DFT-r2SCAN predicts that a Si monovacancy in the vicinity of the Si0.75Ge0.25(110)/SiO2 interface with Si0.75Ge0.25 biaxially strained to the Si lattice parameter (d_int = 2.9 Å in Si0.75Ge0.25 (interface #1), 1NN shell: 2 Ge, 2 Si) (remark: one site in one model; shallow levels aren't counted; includes a wider rearrangement of the stack; its rebonding leaves an atom further out short of a bond) has an equilibrium charge state with E_F = E_VBM of Si0.75Ge0.25 of 0.00 e and a q(E_F = E_CBM), Si0.75Ge0.25 of -2 e.